{"compound": "Pb10Mg2Te3Se6S3", "space_group": "I4/mmm", "method": "r2SCAN", "remark": "doubtful: the cell and its end members may not have kept one structure", "energy of mixing from Pb5MgSe3S3 and Pb5MgTe3Se3 in the P4/mmm structure [meV/atom]": 10.32}